Calculated properties

- WMoS<sub>2</sub>Se<sub>2</sub> (#187), tellurium incorporated on the selenium sublattice, 1/8 substitution: DFT-LDA (remark: doubtful: it includes the strain energy of another functional's geometry) ΔE<sub>sub</sub> 1.04 eV
- Nb<sub>5</sub>C<sub>2</sub>N<sub>3</sub> (#187), silicon incorporated on the carbon sublattice, 1/8 substitution: PET-MAD-S 1.6 (machine-learned potential) ΔE<sub>sub</sub> 2.63 eV
- anatase-type ZrO<sub>2</sub> (#141), niobium incorporated on the zirconium sublattice, 1/10 substitution: SevenNet-l3i5 (machine-learned potential) ΔE<sub>sub</sub> 2.64 eV
- Mg<sub>6</sub>S<sub>5</sub>Se (#156), antimony incorporated on the selenium sublattice, 1/4 substitution: r2SCAN meta-GGA (remark: doubtful: it includes the strain energy of another functional's geometry) ΔE<sub>sub</sub> 3.73 eV
- In<sub>3</sub>Ga<sub>5</sub>N<sub>8</sub> (#156), manganese incorporated on the gallium sublattice (site 3 of 5), 1/15 substitution: PET-OMat-S (machine-learned potential) ΔE<sub>sub</sub> 1.52 eV
- Be<sub>4</sub>ReGa (#216), zinc incorporated on the gallium sublattice, 1/4 substitution: DFT (PBE) (remark: doubtful: it includes the strain energy of another functional's geometry) ΔE<sub>sub</sub> 0.23 eV
- Zr<sub>3</sub>O (#182), vanadium incorporated on the zirconium sublattice, 1/18 substitution: DFT (PBEsol) ΔE<sub>sub</sub> 1.22 eV
- TaWN<sub>2</sub> (#187), phosphorus incorporated on the nitrogen sublattice, 1/18 substitution: r2SCAN meta-GGA ΔE<sub>sub</sub> 1.95 eV
- Si<sub>4</sub>Ge<sub>3</sub>C (#160), antimony incorporated on the silicon sublattice (site 2 of 2), +3% biaxial strain in the (111) plane, 1/16 doping: MACE-MPA-0 (machine-learned potential) ΔE<sub>sub</sub> 0.13 eV
- SnSi3 (P21/m), Bi substituting for Sn, 1 in 8: PET-OMAD-S (machine-learned potential) ΔE<sub>sub</sub> 0.74 eV
- Sc<sub>2</sub>InAl<sub>3</sub>N<sub>6</sub> (#157), carbon incorporated on the nitrogen sublattice (next to 3 Al and 1 In), 1/18 substitution: MACE-MPA-0 (machine-learned potential) ΔE<sub>sub</sub> 2.82 eV
- Sn<sub>2</sub>Ge<sub>5</sub>Si<sub>5</sub> (#6), antimony incorporated on the silicon sublattice (site 3 of 5), 1/10 substitution: SCAN (remark: doubtful: it includes the strain energy of another functional's geometry) ΔE<sub>sub</sub> 0.61 eV
- Hf<sub>2</sub>S (#194), chlorine incorporated on the sulfur sublattice, 1/8 substitution: DFT (PBE) ΔE<sub>sub</sub> 1.77 eV
- PtPdSi (#119), copper incorporated on the palladium sublattice, 1/8 substitution: SevenNet-0 (machine-learned potential) ΔE<sub>sub</sub> 0.76 eV
- rutile TiO<sub>2</sub> (#136), chlorine incorporated on the oxygen sublattice, 1/16 substitution: DFT (PBE) ΔE<sub>sub</sub> 3.02 eV
- TaMoS<sub>2</sub>Te<sub>2</sub> (#156), phosphorus incorporated on the sulfur sublattice (next to 3 Mo), 1/8 substitution: PBE+D3(BJ) (remark: doubtful: the cells may differ in a second way, such as a distortion that only some of them made, so their differences needn't come from the stated change) ΔE<sub>sub</sub> 1.28 eV
- NbW<sub>2</sub>CN<sub>2</sub> (#156), titanium incorporated on the niobium sublattice, 1/4 substitution: SevenNet-l3i5 (machine-learned potential) ΔE<sub>sub</sub> -1.78 eV
- AlB2-type VB2 (P6/mmm), Mn substituting for V, 1 in 8: DFT (PBE) ΔE<sub>sub</sub> 1.71 eV
- InGa2Al3As6 (P1), C substituting for As (site 4 of 6), 1 in 12: revPBE+D3(BJ) (remark: doubtful: it includes the strain energy of another functional's geometry) ΔE<sub>sub</sub> 2.49 eV
- sinoite (Si<sub>2</sub>N<sub>2</sub>O), germanium incorporated on the silicon sublattice, 1/12 substitution: PW91 (remark: doubtful: it includes the strain energy of another functional's geometry) ΔE<sub>sub</sub> 3.08 eV
- Li5TlIn (R3m), Cd substituting for Tl, 1 in 4: DFT-LDA ΔE<sub>sub</sub> 0.38 eV
- Ga4TeSSe2 (P3m1), S-site Br, sublattice concentration 1/4: PET-OMat-S (machine-learned potential) (remark: doubtful: it includes the strain energy of another functional's geometry) ΔE<sub>sub</sub> 0.44 eV
- SiO2 (P6322), Sn substituting for Si, 1 in 12: PET-OMat-S (machine-learned potential) ΔE<sub>sub</sub> 4.72 eV
- InCo<sub>3</sub>BiS<sub>2</sub> (#166), tin incorporated on the bismuth sublattice, 1/4 substitution: PET-OMat-S (machine-learned potential) ΔE<sub>sub</sub> -0.73 eV
- IrS<sub>2</sub> (#205), niobium incorporated on the iridium sublattice, 1/8 substitution: DFT (PBE) ΔE<sub>sub</sub> -1.82 eV
- c-Hf<sub>3</sub>N<sub>4</sub>, germanium incorporated on the nitrogen sublattice, 1/16 substitution: r2SCAN meta-GGA (remark: doubtful) ΔE<sub>sub</sub> 7.65 eV
- SnGe<sub>2</sub>Si<sub>5</sub> (#156), aluminum incorporated on the germanium sublattice (next to 1 Ge and 3 Si), 1/8 substitution: DFT (PBEsol) ΔE<sub>sub</sub> 0.25 eV
- Ge2SiC (P-4m2), Sb substituting for Si, 1 in 8: rev-vdW-DF2 (remark: doubtful: it includes the strain energy of another functional's geometry) ΔE<sub>sub</sub> 1.34 eV
- NbSi<sub>4</sub>C<sub>5</sub> (#8), nitrogen incorporated on the carbon sublattice (next to 4 Si), 1/25 substitution: PET-MAD-S 1.6 (machine-learned potential) ΔE<sub>sub</sub> -0.89 eV
- 3C-SiC (#216), antimony incorporated on the silicon sublattice, 1/27 substitution: DFT (PBEsol) (remark: doubtful) ΔE<sub>sub</sub> 3.77 eV
- SnGe<sub>2</sub>C (#160), silicon incorporated on the germanium sublattice (next to 3 Ge and 1 Sn), 1/14 substitution: PET-OMat-S (machine-learned potential) ΔE<sub>sub</sub> -0.02 eV
- MgSnSSe (R3m), Al substituting for Mg, 1 in 7: DFT (PBE) (remark: doubtful: it includes the strain energy of another functional's geometry) ΔE<sub>sub</sub> 1.55 eV